Relaxed structures from a DFT study of interstitial C near the interface of amorphous Al2O3 on amorphous InGaZn4O7

They can include metastable forms and reference structures, such as a clean host or a free molecule. Learned potentials proposed many of the starting structures, and made any amorphous part.

A periodic cell (Al104CGa22In22O310Zn88, charge +2), relaxed in HSE06:
547
Lattice="11 11 0 -11 11 0 0 0 25.5228" pbc="T T T"
Al 3.631 12.336 0.016
Al -7.336 12.47 -0.003
Zn 3.554 15.397 0.029
O -2.451 7.768 0.147
Zn 0.557 12.343 0.152
O 5.509 14.894 0.153
Al -0.287 15.571 0.249
Zn 0.587 1.352 0.304
O -2.368 18.736 0.276
Al -0.318 4.605 0.36
Zn 2.18 7.062 0.431
Zn -0.5 7.918 0.403
Zn -5.889 8.635 0.373
Zn 5.118 8.642 0.376
Zn 2.25 18.004 0.351
Ga -4.368 11.512 0.507
Ga 6.661 11.466 0.49
O -4.891 15.422 0.545
O -4.021 9.738 0.553
O 7.007 9.688 0.555
Zn -0.425 18.941 0.579
In -3.434 5.82 0.658
O 3.222 8.871 0.739
O -7.765 8.88 0.78
In -3.193 16.753 0.892
O 2.98 5.643 1.407
O -4.983 7.203 1.405
Zn 8.623 13.268 1.441
O 3.009 16.641 1.396
O 6.046 7.233 1.455
Zn -2.331 13.223 1.496
O 3.971 12.853 1.668
O -6.946 12.97 1.653
O -0.503 12.531 1.814
O -0.568 1.557 1.881
O -0.047 15.447 2.02
O -3.221 3.962 2.052
O -0.145 4.505 2.143
O 0.884 7.624 2.076
In -3.241 8.455 2.093
O 6.867 12.341 2.089
O -4.134 12.353 2.117
O 0.895 18.612 2.12
In 7.742 8.451 2.163
In 5.729 14.19 2.249
O -3.075 14.86 2.288
Zn -6.53 6.53 2.376
Zn 4.48 6.507 2.37
O -2.36 6.576 2.512
In -5.196 14.201 2.472
Zn 1.384 5.697 2.579
Zn 2.406 8.922 2.616
Zn -8.592 8.95 2.641
Zn 1.381 16.689 2.56
O -2.332 17.561 2.674
Zn -0.225 10.88 2.814
O -1.449 9.36 2.931
O -9.264 10.753 2.869
Zn 10.788 10.882 2.853
O 1.719 10.691 3.004
Ga -7.902 12.02 2.988
Ga 3.078 11.965 3.043
O -1.442 20.356 2.952
Zn 0.377 13.812 3.13
Zn 0.346 2.805 3.18
O 4.897 15.88 3.287
O 4.874 4.889 3.379
Zn -0.478 7.715 3.543
In -2.05 4.831 3.621
O -7.187 7.924 3.619
O 3.807 7.914 3.617
O -4.029 9.574 3.626
Zn -0.473 18.715 3.613
O 6.964 9.599 3.659
O 2.214 2.489 3.762
O 4.425 11.022 3.841
O -6.587 11.06 3.81
O 2.218 13.46 3.784
In -2.019 15.802 3.818
Zn -4.662 11.598 3.874
Zn 6.328 11.653 3.861
O 5.561 13.549 4.357
O 2.005 16.47 4.432
O 1.948 5.488 4.462
Zn -5.683 8.916 4.453
Zn 5.274 8.966 4.457
O -5.398 13.512 4.45
Ga -2.337 9.997 4.586
Ga 8.653 10.016 4.599
In 3.482 14.858 4.625
O -0.786 3.394 4.705
In 3.393 3.897 4.709
O -0.695 14.387 4.717
Zn -5.222 5.722 4.822
O -0.713 11.15 4.785
O 10.288 11.155 4.808
Zn 5.739 5.746 4.91
O 0.927 8.385 4.868
O 0.941 19.391 4.901
O -1.031 6.307 4.996
Zn 2.616 7.34 5.084
O -0.96 17.278 5.069
Zn 2.628 18.326 5.084
O -3.402 5.023 5.272
Zn 0.989 10.315 5.307
Zn -10.079 10.294 5.445
O -3.306 11.397 5.37
O 7.688 11.429 5.367
O -3.419 16.067 5.389
O -4.641 7.373 5.561
O 6.331 7.407 5.596
In 0.373 4.843 5.747
Zn -6.732 11.496 5.7
Zn 4.275 11.51 5.721
O -2.042 19.598 5.73
O -2.059 8.615 5.762
In 0.477 15.828 5.765
Zn -1.569 1.57 5.934
Ga -2.865 6.859 5.902
Zn -1.565 12.516 5.962
Ga -2.906 17.902 5.966
O -6.356 15.633 6.135
O 4.669 15.651 6.077
O -5.925 9.752 6.185
O 5.067 9.768 6.216
O -8.571 11.244 6.231
O 2.432 11.249 6.214
In 6.465 14.233 6.186
In -4.548 14.225 6.25
In -0.257 7.933 6.606
In -0.263 18.885 6.644
O 1.829 3.604 6.667
O 1.873 14.589 6.706
O -7.736 7.737 6.857
O 3.259 7.738 6.856
Zn -4.372 10.805 6.916
Zn 6.633 10.817 6.919
O -5.62 12.448 7.038
O 5.39 12.474 7.031
Zn 1.545 1.682 7.063
Zn 1.545 12.677 7.057
Zn -5.638 8.151 7.246
O -2.795 13.451 7.16
O 8.201 13.467 7.15
Zn 5.345 8.171 7.276
O 0.567 6.163 7.425
O 0.749 9.505 7.436
Zn -8.171 9.596 7.442
Zn 2.817 9.608 7.438
O 0.725 20.502 7.441
O 0.607 17.145 7.464
O -0.279 1.483 7.599
O -0.276 12.475 7.603
O -2.244 6.916 7.722
O -2.215 17.964 7.75
Zn 4.7 5.125 8.019
Zn 4.696 16.122 7.966
Zn 2.336 6.805 8.241
O -4.739 15.037 8.247
O 6.263 15.047 8.193
Zn 2.372 17.791 8.257
O -4.243 9.617 8.434
O 6.767 9.629 8.442
Ga 1.976 3.859 8.531
O -5.394 6.759 8.541
Zn -1.292 2.865 8.554
O 5.625 6.761 8.553
Zn -6.755 12.19 8.586
Zn 4.251 12.191 8.587
Zn -1.272 13.862 8.559
Ga 1.999 14.84 8.563
Zn 0.056 10.831 8.653
Zn 0.046 21.845 8.658
Zn -3.691 5.633 8.846
Zn -3.979 13.355 8.828
Zn 6.999 13.375 8.809
O -7.15 10.31 8.939
O 3.855 10.307 8.939
O 2.578 13.124 8.929
O -8.42 13.152 8.916
Zn -3.679 16.628 8.886
Zn -0.757 5.729 8.962
Zn -0.72 16.716 8.991
O 3.118 5.139 9.138
In -2.662 8.516 9.146
O 3.147 16.127 9.142
In 8.337 8.533 9.191
O -2.21 4.474 9.348
O -2.187 15.473 9.348
O 0.399 4.019 9.418
O 0.419 15.003 9.448
O -1.483 10.129 9.693
O 9.524 10.143 9.712
O 2.349 7.759 9.857
O -5.304 12.401 9.941
O 5.697 12.405 9.946
O 2.356 18.759 9.864
Zn -5.292 10.234 10.088
Zn 5.704 10.245 10.094
O -2.415 13.042 10.085
O 8.566 13.048 10.084
O -0.55 7.139 10.267
O -9.816 10.977 10.257
O 1.18 10.964 10.262
O -0.538 18.138 10.284
O -3.458 7.094 10.414
Zn -5.468 7.281 10.403
Zn 5.539 7.286 10.414
O -3.452 18.086 10.436
In -8.143 9.621 10.701
In 2.856 9.617 10.701
Ga -2.42 11.37 10.828
Ga 8.574 11.383 10.837
In -8.848 12.701 10.985
In 2.146 12.69 11
Ga -2.58 3.685 11.11
Ga 1.086 7.275 11.065
Ga -2.556 14.677 11.116
Ga 1.102 18.271 11.078
Zn 3.471 5.112 11.234
O -6.233 8.848 11.249
Zn 3.478 16.105 11.244
O 4.768 8.846 11.254
Zn 0.405 4.402 11.384
Zn -0.205 9.976 11.407
O -3.809 10.372 11.354
O 7.202 10.352 11.35
Ga -5.575 13.475 11.389
Ga 5.405 13.471 11.404
O -4.376 14.896 11.355
O 6.602 14.895 11.36
Zn 0.424 15.397 11.414
Zn -0.197 20.999 11.419
O 3.708 14.184 11.542
O -7.272 14.192 11.563
Zn -2.016 6.957 11.729
Zn -1.996 17.95 11.743
O -1.399 4.937 11.842
O -7.522 11.326 11.828
O 3.48 11.316 11.835
O -6.055 6.15 11.948
O 4.949 6.14 11.948
O -1.388 15.938 11.853
O 1.705 5.777 12.044
O 1.198 8.813 12.059
O 1.713 16.776 12.062
O 1.203 19.824 12.055
O 0.742 2.665 12.164
O -1.206 11.418 12.186
O 9.793 11.441 12.191
O 0.734 13.652 12.178
O -1.599 8.642 12.662
O -1.595 19.644 12.668
Zn -4.538 5.299 12.778
Zn -4.519 16.304 12.771
O -2.551 2.641 12.889
O -2.532 13.63 12.874
Zn 4.726 7.841 12.984
Zn -6.276 7.85 12.983
Zn -3.259 9.577 13.023
Zn 7.749 9.574 13.028
Ga -0.815 2.001 13.137
O -5.364 12.63 13.124
O 5.631 12.621 13.136
Ga -0.807 12.969 13.136
Al -6.87 11.526 13.421
Al 4.117 11.537 13.432
O -3.013 6.227 13.617
O -3 17.222 13.634
Zn 0.014 8.581 13.703
Zn 0.025 19.566 13.694
Zn -1.343 5.288 13.791
Zn -1.331 16.273 13.806
O 3 7.534 13.876
O 3.002 18.529 13.89
Al 1.998 6.076 14.003
Zn -6.705 14.272 13.976
Al 2 17.073 14.049
Zn 1.586 2.667 14.141
O -4.671 8.309 14.12
O 6.324 8.284 14.136
Ga -3.882 13.422 14.09
Ga 7.096 13.436 14.106
Zn 4.282 14.269 14.069
O 2.718 4.438 14.21
O 0.224 6.66 14.233
Zn 1.56 13.68 14.18
O 0.219 17.659 14.247
O -6.771 9.971 14.324
O 4.217 9.978 14.338
O -7.784 12.647 14.322
O 3.191 12.66 14.311
O -4.809 15.066 14.329
O 6.154 15.071 14.339
O 2.699 15.432 14.26
O 0.203 1.252 14.421
O -0.486 3.727 14.377
O 0.194 12.236 14.436
O -0.486 14.712 14.405
O -3.808 10.627 14.601
O 7.194 10.602 14.612
O 1.234 20.624 14.843
Al -8.146 8.923 14.937
Al 2.846 8.918 14.939
O 1.229 9.624 14.867
Al -3.442 7.301 14.975
Al -3.426 18.299 14.986
Al 5.772 9.733 15.25
Al -5.212 9.731 15.258
Al -10.651 10.991 15.542
Al 0.356 10.999 15.582
O -3.206 12.881 15.733
O -1.965 7.798 15.838
O 7.762 12.877 15.757
O 9.694 10.421 15.94
O -1.961 18.822 15.851
O 4.38 5.701 15.984
O 1.841 6.014 15.986
O -1.302 10.406 15.957
Al -2.882 11.174 15.956
Al 8.105 11.174 15.967
Al -5.114 15.736 16.044
O 4.318 16.695 16.032
O 1.81 17.023 16.024
Al -0.257 3.773 16.089
Al 2.972 4.428 16.098
Al 0.188 6.697 16.051
O -6.456 14.248 16.096
Al -0.281 14.762 16.122
Al 5.863 15.78 16.056
Al 0.166 17.701 16.07
O 1.48 3.253 16.229
O -4.211 6.377 16.238
O 4.561 14.255 16.168
Al 2.939 15.44 16.171
O 1.461 14.272 16.285
O -4.073 17.324 16.311
O -5.72 11.109 16.539
O -0.902 5.413 16.586
O -7.815 8.433 16.586
O 3.172 8.393 16.583
O 5.307 11.151 16.552
O -0.949 16.414 16.576
O -4.579 8.925 16.72
O 6.313 8.867 16.705
Al -1.272 19.97 16.949
O -3.631 4.159 16.967
Al -1.295 8.946 16.955
Al -6.253 12.736 16.964
O -3.663 15.106 17.017
O 0.306 8.175 17.063
O -10.146 11.505 17.066
O 0.871 11.556 17.088
Al 4.809 12.778 17.092
O 0.322 19.194 17.07
O -1.177 2.873 17.212
O -1.181 13.838 17.248
Al 3.481 6.508 17.336
Al 3.47 17.499 17.418
Al 1.575 1.975 17.477
Al -2.484 5.381 17.519
Al -3.079 13.477 17.511
Al 7.937 13.541 17.496
Al -2.556 16.399 17.471
Al 1.581 13.018 17.552
O 7.719 10.972 17.707
O -3.281 11.083 17.713
Al -4.609 7.476 17.794
Al 6.413 7.471 17.828
Al 1.893 8.63 17.81
Al 1.921 19.681 17.803
O 3.084 4.713 17.886
O -7.761 12.488 17.873
O 3.257 12.545 17.939
Al 6.061 10.233 17.957
Al -4.934 10.295 17.99
O 3.039 15.739 17.963
O -4.934 13.273 18.071
O 6.136 13.332 18.194
O -6.011 6.588 18.443
O 5 6.573 18.409
O -3.249 6.606 18.563
O 2.38 7.159 18.583
O 2.395 18.241 18.639
O -1.559 9.434 18.651
O -3.233 17.61 18.658
O -1.583 20.352 18.655
O 2.193 10.014 18.804
O 1.049 2.937 18.86
O -8.815 10.04 18.86
O 8.765 12.882 19.037
O 1.052 13.957 18.951
O -1.861 15.59 19.045
Al -0.846 3.058 19.063
O -1.869 4.566 19.079
O 6.01 8.82 19.093
O -5.1 8.875 19.069
O -2.261 12.917 19.117
Al -0.847 14.081 19.09
Al 8.908 11.12 19.211
Al -2.073 11.152 19.224
Al 3.295 11.318 19.205
O 5.048 11.103 19.296
Al -7.715 11.378 19.271
Al 2.398 4.169 19.371
O -5.934 11.242 19.398
Al -5.518 13.946 19.535
Al 2.46 15.207 19.516
Al 5.704 14.128 19.685
Al 5.104 5.929 20.029
Al -1.022 8.492 20.029
O -7.239 13.961 20.02
Al -1.087 19.388 20.027
O -4.591 4.717 20.052
O 1.077 5.254 20.056
Al -2.847 5.62 20.133
Al -5.854 5.959 20.08
O 0.705 8.395 20.09
O 3.915 14.133 20.132
O -4.801 15.527 20.062
O 1.087 16.351 20.054
Al -2.758 16.636 20.122
O 10.593 11.219 20.247
O -0.32 11.257 20.236
O 0.639 19.409 20.198
Al 1.979 6.945 20.282
Al 1.992 17.992 20.341
Al -9.905 10.144 20.391
Al 1.171 10.124 20.391
O 3.481 5.579 20.549
O -1.699 6.992 20.451
O -3.255 10.795 20.538
O 7.715 10.902 20.526
Al 5.037 8.642 20.555
Al -6.005 8.685 20.572
O 3.524 16.608 20.651
O -1.604 17.839 20.712
O -8.673 11.438 20.787
O 2.451 11.387 20.755
Al 6.059 11.359 20.792
O -0.473 2.966 20.903
O 3.31 8.339 20.927
Al -4.87 11.407 20.941
O -7.734 8.377 20.999
O -0.529 14.067 20.956
O 5.909 13.081 21.103
O -4.934 13.212 21.058
O 5.834 7.119 21.177
O -5.198 7.192 21.186
Al 0.532 4.304 21.399
Al 0.459 15.458 21.403
O -1.781 20.14 21.483
O -1.461 9.169 21.625
O 5.342 9.974 21.645
Al -0.237 12.445 21.625
Al -0.258 1.379 21.67
O -5.73 10.023 21.661
Al 4.32 13.62 21.832
Al -7.173 13.754 21.82
O -3.117 16.099 21.823
Al -4.472 14.827 21.877
O 2.218 3.708 22.005
O -2.627 5.533 22.014
O 2.05 14.847 22.029
O 1.796 6.67 22.08
Al -1.993 7.284 22.174
Al -2.577 10.453 22.18
Al 8.36 10.547 22.18
O 1.801 17.688 22.157
O 0.996 9.998 22.329
Al -1.899 18.558 22.295
Al 3.274 5.39 22.405
O -6.196 15.141 22.42
O 0.804 21.189 22.404
Al 2.373 11.292 22.538
O -1.691 12.038 22.521
Al 3.224 16.353 22.505
Al -8.693 11.346 22.582
O 9.247 12.104 22.569
Al 2.916 8.105 22.692
O 3.984 12.136 22.733
O -7.079 12.207 22.658
Al -8.04 8.089 22.764
O 4.672 15.08 22.816
O -0.436 16.059 22.836
O 1.052 1.675 22.944
O -4.155 11.347 22.917
O 1.112 12.59 22.862
O -0.212 4.738 22.951
O -3.39 7.94 22.98
O 6.839 11.342 23.005
O 4.155 6.847 23.097
Al -5.054 7.228 23.068
Al 5.896 7.179 23.066
O -6.822 6.836 23.175
O -3.347 14.206 23.185
Al -2.056 4.579 23.341
O -0.585 7.472 23.257
Al -0.385 9.295 23.338
Al -2.135 15.553 23.279
O -3.317 18.445 23.252
O -0.5 18.689 23.317
Al -5.946 10.583 23.373
Al 5.094 10.573 23.358
O 7.538 14.379 23.41
O 3.292 9.835 23.452
O -7.779 9.905 23.469
Al 0.816 6.371 23.633
Al -3 12.556 23.586
Al 7.897 12.668 23.571
Al -0.326 20.44 23.589
Al 1.678 14.224 23.718
Al 0.782 17.43 23.652
Al 1.597 3.289 23.797
O 8.9 9.811 23.81
O 2.207 5.107 23.949
O -2.057 9.936 23.867
O 5.837 8.807 24.028
Al 6.018 15.231 23.994
O -5.269 8.891 24.067
O 2.223 16.102 24.083
O -4.478 5.889 24.191
O 1.937 7.863 24.199
O 1.918 18.954 24.243
O -4.794 16.81 24.442
Al -3.318 8.886 24.532
Al 7.701 8.752 24.606
O 3.027 13.735 24.74
O -7.901 13.856 24.676
O 0.348 14.149 24.945
O 0.298 9.537 25.041
Al 2.125 9.578 24.966
O -5.931 11.499 25.017
O -1.92 4.746 25.116
Al -8.829 9.652 25.057
O 5.058 11.38 25.065
O -1.944 15.709 25.066
C -5.533 16.027 25.126
O 0.437 3.18 25.174
O 0.33 20.661 25.235
Zn 3.54 4.645 25.313
O 8.051 12.433 25.279
O -2.955 12.46 25.306
O 0.345 6.158 25.403
O 2.177 11.329 25.43
O 0.305 17.186 25.395
O -8.764 11.426 25.459
